Computed values

DFT-r2SCAN run on barite-type barium selenate, (210) surface plane finished: surface formation energy = 0.38 J m⁻²
DFT-r2SCAN run on Ba2Nb5O9 (barium niobium oxide) in P4/mmm, (201) surface plane finished: surface formation energy = 1.47 J m⁻²
DFT-r2SCAN run on LaTiGe3 (lanthanum titanium germanide) in P6_3/mmc, (10-10) surface plane finished: surface formation energy = 1.15 J m⁻²
DFT-r2SCAN run on ZrCuGeAs in P4/nmm, (102) surface plane finished: surface formation energy = 1.23 J m⁻²
DFT-r2SCAN run on ZrAuGa in P-6m2, (10-13) surface finished: surface formation energy = 1.63 J m⁻²
DFT-r2SCAN run on Ti8W7 in P42/mnm, (001) surface finished: surface formation energy = 2.43 J m⁻²
DFT-r2SCAN run on intermetallic LaGa2Al2 in I4/mmm, (112) surface plane finished: surface formation energy = 0.80 J m⁻²
DFT-r2SCAN run on intermetallic CaHg3 in P6_3/mmc, (20-21) surface plane finished: surface formation energy = 0.54 J m⁻²